Calculated properties

DFT (PBEsol) gives Cu2MnGeS2Te2 (Fmm2, No. 42) an average DOS within approximately ±0.2 eV of the Fermi level of 0.288 states/eV per atom, a spin polarization near the Fermi level of 14.49 % and a maximum site-projected spin moment of 3.834 μ_B. MACE-MPA-0 (machine-learned potential) predicts that Cd2HfSnO6 (R3, No. 146) (-3% equibiaxial strain in (0001)) has a cell volume per atom of 12.6 A^3/atom. hybrid DFT (HSE06) predicts that BaCdTe2 (I-4m2) has a theoretical VBM–CBM gap of 1.71 eV. PET-MAD-S 1.6+D3(BJ) (machine-learned potential) predicts that BaSe2Te (Cc, No. 9) (remark: doubtful: it relaxed to a cell whose proportions differ from the given one's by over 8%) has a cell volume per atom of 36.5 A^3/atom. LAK predicts that VW2N3 (R32, No. 155) has an average DOS within approximately ±0.2 eV of the Fermi level of 0.536 states/eV per atom. DFT (r2SCAN) predicts that W2N (ditungsten nitride) (Pnnm, No. 58) (cell parameters taken from Nb2N) has an electron-phonon coupling strength λ of 1.315 and an electron mean free path (EMFP) at 300 K of 1.756 nm. r²SCAN+rVV10 gives InGa3Te3Se (P3m1) (remark: doubtful: it includes the strain energy of another functional's geometry) an E_f of -0.47 eV atom⁻¹. rVV10 predicts that ordered Ti0.5Zr0.5S0.5Se1.5 (P3m1, No. 156) has a cell volume per atom of 23.6 A^3/atom. PBEsol+D3(BJ) gives Be2Cd3STe4 (Imm2, No. 44) (pressurized to 2 GPa) a theoretical VBM–CBM gap of 0.94 eV. revTPSS predicts that Ti2GeO6 (P-31m, No. 162) has a cell volume per atom of 9.9 A^3/atom. DFT (PBEsol) predicts that TiNbRu3Ga (Amm2, No. 38) has a cell volume per atom of 14.3 A^3/atom. DFT (PBEsol) gives LiPr2O3H (Immm) a magnetic moment per atom of 0.57 μB per atom. evGW@r²SCAN predicts that dehydroxylated pyrophyllite (Al2Si4O11) (P-1) (+0.75% biaxial strain in the (001) plane) has a theoretical VBM–CBM gap of 8.36 eV. MACE-MPA-0 (machine-learned potential) gives Sr2CN2ClBr (Cm, No. 8) (remark: without LO-TO splitting) a highest Γ-point phonon frequency of 2014 cm-1. DFT (PBEsol) predicts that ordered Hf0.75Ti0.25C (P4/mmm, No. 123) has an elastic stiffness c33 of 542.2 GPa, an elastic stiffness c44 of 170.6 GPa, a VRH Poisson's ratio of 0.199, a speed of sound (longitudinal, polycrystalline) of 6.678 km/s, a shear sound speed (polycrystalline) of 4.093 km/s and a Debye temperature derived from elastic moduli of 592.5 K. mTASK gives BiSbAlS4Br (Cm) (-2.4% biaxial strain in the (001) plane) a theoretical VBM–CBM gap of 2.41 eV. r²SCAN+D4 predicts that CsCu2BiCl6 (R-3) (remark: doubtful) has a hole effective mass (harmonic mean over directions) of 3.235 m_e. HSEsol+SOC predicts that Ni2Ag5 (C2/m) has a cell volume per atom of 14.9 A^3/atom. r²SCAN+SOC gives CsLiZnF6 (P312, No. 149) (+4.5% shear deformation between [11-20] and [1-100]) an average DOS within approximately ±0.2 eV of the Fermi level of 1.100 states/eV per atom, a strain energy per atom of 0.826 meV/atom and a shearing stress (τ) of 0.383 GPa. DFT-LDA predicts that AlGaAsSb (Cc) (remark: without LO-TO splitting) has a highest Γ-point phonon frequency of 350 cm-1. PET-OMAD-S (machine-learned potential) gives Au4SnSiBi4 (Pm) a modulus of rigidity (Hill average) of 9.03 GPa, an aggregate Young's modulus Y (VRH) of 25.79 GPa, a highest Γ-point phonon frequency of the simulation cell of 307.6 cm-1, an excess enthalpy over a mechanical mixture of P21/m Au2SnBi2 and P21/m Au2SiBi2 of 13.05 meV/atom, a VRH Poisson's ratio of 0.428 and a speed of sound (longitudinal, polycrystalline) of 2.470 km/s. rMS-RPBEl gives SbB3P2As2 (P3m1, No. 156) a cell volume per atom of 15.8 A^3/atom. DFT (r2SCAN) predicts that BeSe (beryllium selenide) (P42/mnm, No. 136) (uniaxial strain ∥ [001]: -1%) has a softest optical mode frequency at q = 0 (negative if unstable) of 41.65 cm-1, an average lattice thermal conductivity at 300 K of 39.93 W/(m·K), a lattice thermal conductivity κ_⊥ (normal to c) at 300 K of 32.10 W/(m·K), a c-axis lattice thermal conductivity at 300 K of 55.58 W/(m·K) and an isotropic average of the lattice thermal conductivity tensor at 300 K in the absence of isotopic disorder of 51.34 W/(m·K). PET-OMat-S (machine-learned potential) predicts that RbMg4P2Sb (P4/mmm) has a modulus of rigidity (Hill average) of 10.05 GPa, an aggregate Young's modulus Y (VRH) of 26.69 GPa, an elastic stiffness c11 of 72.43 GPa, an elastic stiffness c12 of 10.65 GPa, an elastic stiffness c13 of 8.95 GPa and an elastic stiffness c33 of 39.75 GPa.